Simulation summary

Crystal, Symmetry, System, Method, Remark, Result
strontium lanthanum gallate (SrLaGaO₄), I4mm, "(100) facet, 7.7 Å film", GGA-PBEsol, -, calculated smallest direct gap 2.900 eV
Gd1 Ru1 Si1, P4/nmm, "(100) facet, 8.3 Å film", r²SCAN, doubtful: it includes the strain energy of another functional's geometry, surface energy 1.70 J/m²
Ca2 O2 S2 Sn1, Pbam, -, MACE-MPA-0 (machine-learned potential), -, volume 18.6 Å³ per atom
ordered Sn₀.₅Ge₀.₅, P2₁, "(100) facet, 12.6 Å film, hydrogen-capped", SOGGA, -, electron affinity 4.08 eV
NiC4N2H8O4, C2/m, "F substituting for O, 1 in 8", rVV10, doubtful: the cell isn't fully relaxed, calculated widest gap near the Fermi level 1.691 eV; calculated gap between filled and empty levels 0.213 eV
Se2 Te1, -, "neutral selenium monovacancy (V_Se) in a sheet, 36-atom cell, Se-rich", r2SCAN+rVV10, doubtful: it includes the strain energy of another functional's geometry, defect formation energy 0.45 eV
AgCoF4, Cmmm, -, r2SCAN+rVV10, not the ground state, largest spin moment on one atom 3.075 μB
Ba1 Sn2 Te3, P1̄, "(010) facet, 7.0 Å film", SG4, -, calculated band gap 0.46 eV
Co1 Mg4, C2/c, "(001) facet, 11.7 Å film", LDA+SOC, -, "density of states within about 0.2 eV of the Fermi level 0.631 states/eV per atom; largest spin moment on one atom 0.831 μB; largest orbital moment on one atom, in size 0.063 μB"
Re3 Ru1, Imm2, -, r²SCAN, -, energy of formation -0.06 eV per atom
NiPdCuSn, F-43m, -, r²SCAN, -, density of states within about 0.4 eV of the Fermi level 0.495 states/eV per atom; energy of mixing from Ni2CuSn and Pd2CuSn in the Fm-3m structure 44.02 meV/atom
Ru5 Sc4 W1, P4/mmm, "(101) facet, 12.3 Å film", GGA-PBEsol, -, density of states within about 0.2 eV of the Fermi level 0.733 states/eV per atom
ordered Cd₀.₇₅Mg₀.₂₅S₀.₇₅Se₀.₂₅, Pmm2, -, HSE, -, lattice constant a 4.173 Å; lattice constant b 4.173 Å; lattice constant c 11.75 Å; density 4.356 g/cm³; mean distance to the nearest neighbour 2.531 Å; mean distance from Mg to its 4 nearest neighbours 2.464 Å
orthorhombic magnesium silicon nitride, Pna2₁, "palladium substituting for silicon (Pd_Si), 1 in 8", GGA-PBEsol, -, net spin moment of the cell 1.999 μB; largest spin moment on one atom 0.764 μB
In1 S2 Te1, R3̄m, -, SevenNet-l3i5 (machine-learned potential), -, elastic constant C11 60.74 GPa; elastic constant C12 46.51 GPa; elastic constant C13 65.23 GPa; elastic constant C33 216.3 GPa; elastic constant C44 -0.68 GPa
Si2 Y3, P4/mbm, "neutral helium at an interstitial site (Heᵢ), 30-atom cell", HSE, -, density of states within about 0.4 eV of the Fermi level 0.621 states/eV per atom